r2SCAN+rVV10 gives Zr at the Ge position in ordered GeSe$_{0.75}$S$_{0.25}$ in #2 (at the 2i position of the ordered alloy, a site surrounded by 1 S and 2 Se atoms at 2.53 Å on average) a nearest-neighbour distance d$_{NN}$ of Zr (neighbour: S), charge +2 of 2.58 Å, an off-centre displacement of the Zr atom at charge +2 of 0.47 Å, a nearest-neighbour distance d$_{NN}$ of Zr (neighbour: S), charge +1 of 2.60 Å, an off-centre displacement of the Zr atom at charge +1 of 0.43 Å, a nearest-neighbour distance d$_{NN}$ of Zr (neighbour: S), charge 0 of 2.58 Å and an off-centre displacement of the Zr atom at charge 0 of 0.47 Å.